Computed values

[DFT (PBEsol)] Sr₂Rh₃PdGe₄ (space group P4̄m2): electronic density of states near the Fermi level (within about 0.4 eV) = 0.619 states/eV per atom
[DFT (PBEsol)] B2 NiMn, Ta(Ni), 1 in every 16 substituted: electronic density of states near the Fermi level (within about 0.4 eV) = 0.814 states/eV per atom, degree of spin polarisation around EF = -39.55 %, total magnetic moment per cell = 64.41 Bohr magnetons, largest local spin magnetic moment μ_spin = 3.380 Bohr magnetons
[r2SCAN meta-GGA] Rh₂NiSn (space group Fm3̄m): electronic density of states near the Fermi level (within about 0.4 eV) = 0.922 states/eV per atom, degree of spin polarisation around EF = -67.77 %, largest local spin magnetic moment μ_spin = 0.906 Bohr magnetons
[DFT (PBEsol)] SrAgVTe₃ (space group P2₁/m), neutral Vac(V), 24-atom host supercell: electronic density of states near the Fermi level (within about 0.4 eV) = 0.562 states/eV per atom, degree of spin polarisation around EF = 55.64 %, total magnetic moment per cell = 3.682 Bohr magnetons, largest local spin magnetic moment μ_spin = 1.829 Bohr magnetons
[HSE06 hybrid DFT] Pt₃Ag₅ (space group P4/mmm), neutral V(Ag) (site 1 of 3), 32-atom host supercell (remark: doubtful): electronic density of states near the Fermi level (within about 0.4 eV) = 0.547 states/eV per atom
[HSE06 hybrid DFT] Ca2La4As3N2 (space group I4/mmm), neutral As vacancy (8-fold site), 33-atom cell: electronic density of states near the Fermi level (within about 0.4 eV) = 0.225 states/eV per atom
[PBEsol+SOC] Co₂Pt (space group I4₁/amd): electronic density of states near the Fermi level (within about 0.4 eV) = 1.181 states/eV per atom, largest local spin magnetic moment μ_spin = 1.733 Bohr magnetons, largest orbital moment magnitude on any atom = 0.076 Bohr magnetons
[vdW-DF2] LaZn₃In (space group C2/m), Ga(Zn) (4-fold site), 1 in every 18 substituted: electronic density of states near the Fermi level (within about 0.4 eV) = 0.459 states/eV per atom
[r²SCAN+SOC] Sc₄Sb₂PS (space group P2/m), neutral S(P), 32-atom host supercell: electronic density of states near the Fermi level (within about 0.4 eV) = 0.372 states/eV per atom
[r2SCAN meta-GGA] LaMoN₂ (space group P4/mmm): electronic density of states near the Fermi level (within about 0.4 eV) = 0.330 states/eV per atom, arithmetic mean of the Voigt and Reuss shear moduli = 119.3 GPa, E_VRH = 296.3 GPa, elastic stiffness constant C11 = 522.3 GPa, elastic stiffness constant C12 = 158.7 GPa, elastic stiffness constant C13 = 84.05 GPa
[HSE06 hybrid DFT] TaZn2Al5 (space group C2/m), Hf substituting for Ta, 1 in 4: electronic density of states near the Fermi level (within about 0.4 eV) = 0.303 states/eV per atom
[r²SCAN+rVV10] fluorite-type NiSi₂, Na(Ni), 1 in every 8 substituted: electronic density of states near the Fermi level (within about 0.4 eV) = 0.253 states/eV per atom
[HSEsol] Ta₄Pt (space group I4/m), neutral Ta(Pt), 25-atom host supercell: electronic density of states near the Fermi level (within about 0.4 eV) = 0.612 states/eV per atom
[HSE06 hybrid DFT] Sc₄BiAsSe₂ (space group P2/m), P(Se) (site 2 of 2), 1 in every 8 substituted: electronic density of states near the Fermi level (within about 0.4 eV) = 0.326 states/eV per atom
[r2SCAN meta-GGA] Fe₃PtNi₄ (space group P1̄): electronic density of states near the Fermi level (within about 0.4 eV) = 0.610 states/eV per atom, degree of spin polarisation around EF = -53.64 %, largest local spin magnetic moment μ_spin = 3.132 Bohr magnetons
[optB88-vdW] HfAlC₂ (space group P4/mmm), neutral V(Hf), 32-atom host supercell: electronic density of states near the Fermi level (within about 0.4 eV) = 0.534 states/eV per atom
[r²SCAN+SOC] VRh₃ (space group Pm3̄m), Ti(V), Ti doping level: 25%: electronic density of states near the Fermi level (within about 0.4 eV) = 0.666 states/eV per atom
[r²SCAN+rVV10] ordered Bi₂Se₀.₅Te₂.₅ (space group Imm2): electronic density of states near the Fermi level (within about 0.4 eV) = 0.578 states/eV per atom
[r2SCAN meta-GGA] tetragonal rutile VO₂, Se(O), Se doping level: 25%: electronic density of states near the Fermi level (within about 0.4 eV) = 0.423 states/eV per atom, degree of spin polarisation around EF = 80.96 %, total magnetic moment per cell = 2.016 Bohr magnetons, largest local spin magnetic moment μ_spin = 1.101 Bohr magnetons
[r2SCAN meta-GGA] RuB₂ (space group Pmmn), Si(Ru), Si doping level: 25%: electronic density of states near the Fermi level (within about 0.4 eV) = 0.316 states/eV per atom
[WC] ordered Hf₀.₃₇₅Zr₀.₅Ti₀.₁₂₅N (space group Cm), neutral V(Zr) (site 3 of 4), 48-atom host supercell: electronic density of states near the Fermi level (within about 0.4 eV) = 0.304 states/eV per atom
[DFT (PBEsol)] CoAuIn₃ (space group P3m1), neutral Auᵢ, 30-atom host supercell (remark: doubtful: the average over energy may be far from the value at the Fermi level itself, and can even change the other way): electronic density of states near the Fermi level (within about 0.4 eV) = 0.419 states/eV per atom
[AM05] AuCu5Sn3Bi3 (space group P3m1), Fe substituting for Cu (site 1 of 5), 1 in 15: electronic density of states near the Fermi level (within about 0.4 eV) = 0.450 states/eV per atom, degree of spin polarisation around EF = -11.78 %, total magnetic moment per cell = 2.633 Bohr magnetons, largest local spin magnetic moment μ_spin = 2.378 Bohr magnetons
[r2SCAN meta-GGA] TaW7 (space group R-3m), neutral B interstitial, 32-atom cell: electronic density of states near the Fermi level (within about 0.4 eV) = 0.388 states/eV per atom
[DFT (PBEsol)] Ca₂MgCu₄Si₃ (space group C222), Y(Ca), 1 in every 6 substituted: electronic density of states near the Fermi level (within about 0.4 eV) = 0.418 states/eV per atom
[HSE06+D3(BJ)] Ta4MoS3Se7 (space group Cm), P substituting for S (site 3 of 3), 1 in 9 (remark: doubtful: the cells may differ in a second way, such as a distortion that only some of them made, so their differences needn't come from the stated change): electronic density of states near the Fermi level (within about 0.4 eV) = 0.406 states/eV per atom
[HLE17] Ti3Nb2C4 (space group C2/m): electronic density of states near the Fermi level (within about 0.4 eV) = 0.403 states/eV per atom
[AM05] Ba₂Pd₃Ga₄Sn (space group C222): electronic density of states near the Fermi level (within about 0.4 eV) = 0.527 states/eV per atom
[r2SCAN meta-GGA] Ta₅Se₈ (space group C2/m), Te(Se) (site 1 of 3), 1 in every 16 substituted: electronic density of states near the Fermi level (within about 0.4 eV) = 0.501 states/eV per atom
[DFT (PBEsol)] Pt₃AuAs₈ (space group R3̄), neutral V(As) (next to 1 As, 1 Au and 2 Pt), 24-atom host supercell: electronic density of states near the Fermi level (within about 0.4 eV) = 0.270 states/eV per atom
[HSE06+D3(BJ)] ordered MoVS₃.₅Se₀.₅ (space group P1), P(S) (site 1 of 7), 1 in every 14 substituted: electronic density of states near the Fermi level (within about 0.4 eV) = 0.226 states/eV per atom
[r2SCAN meta-GGA] ordered MgRh₂Sn₀.₅Ge₀.₅ (space group P4/mmm): electronic density of states near the Fermi level (within about 0.4 eV) = 0.418 states/eV per atom